compound & case & theory & remark & vertical position of S above the clean surface's outermost atoms [angstrom] & S–Ti nearest-neighbour distance [angstrom] & S–Si nearest-neighbour distance [angstrom] & Bader charge on S [e] \\
\hline
S absorbed interstitially just beneath the TiSi(210) surface with Si/Ti termination & axes b < c < a, 1.0 S atoms/nm², most stable site 2.15 to 4.3 Å deep & rev-vdW-DF2 & metastable, as a structure with a displaced host atom lies over 1 eV lower & -4.00 & 2.24 & 2.43 & -1.41 \\